First-principles data

| crystal | theory | remark | log10 of the forward rate constant in s⁻¹ (200 °C) | log10 of the forward rate constant in s⁻¹ (300 °C) | log10 of the forward rate constant in s⁻¹ (400 °C) | log10 of the backward rate constant in s⁻¹ (300 °C, per site at unit coverages) |
|---|---|---|---|---|---|---|
| elementary step CH$_3$CHC(C)O* + * → CH$_2$CHC(C)O* + H* on Ru(10$\bar{1}$5) | harmonic transition-state theory on r2SCAN+rVV10//rev-vdW-DF2 | the same calculation in rev-vdW-DF2 missed its lab check on barriers | 9.6 | 10.1 | 10.5 | 6.4 |